| formula | symmetry | case | method | remark | surface energy [J/m2] |
|---|---|---|---|---|---|
| lanthanum cobalt palladium antimonide (LaCoPdSb2) | P4/nmm | (110) slab, d_slab = 4.5 Å | hybrid DFT (HSE06) | doubtful: it includes the strain energy of another functional's geometry | 0.97 |
| barium silver oxide (Ba2AgO4) | I4/mmm | (001) slab, d_slab = 12.9 Å | r²SCAN+rVV10 | doubtful: it includes the strain energy of another functional's geometry | 0.66 |
| Co5Pt6Cu intermetallic | Cmmm | (010) slab, d_slab = 5.7 Å | EAM (force field) | - | 2.59 |
| Zr2N2O | I4/mmm | (100) surface, 12.0 Å film | DFT-PBEsol | - | 1.11 |
| Ti2VMo2 intermetallic | R-3m | (0001) slab, d_slab = 4.5 Å | DFT (r2SCAN) | - | 2.30 |
| TaW2Mo intermetallic | Immm | (010) slab, d_slab = 8.9 Å | DFT (r2SCAN) | - | 3.26 |
| D019 Fe3Ge | P63/mmc | (10-10) surface, 13.1 Å film | MACE-MPA-0 (machine-learned potential) | - | 1.45 |
| Y2RuCo intermetallic | Fm-3m | (110) slab, d_slab = 7.1 Å | DFT-PBEsol | - | 1.69 |
| scandium gold germanide (Sc4Au3Ge) | R-3m | (10-10) slab, d_slab = 4.1 Å | DFT-PBEsol | - | 1.36 |
| Nb3WMo6 | P21/m | (010) surface, 9.0 Å film | PET-OMAD-S (machine-learned potential) | - | 2.88 |
| CdGa2GeO6 | C2/c | (001) surface, 10.5 Å film | DFT-PBEsol | - | 0.98 |
| Co2Ni intermetallic | I4/mmm | (110) slab, d_slab = 5.2 Å | DFT-PBEsol | - | 2.90 |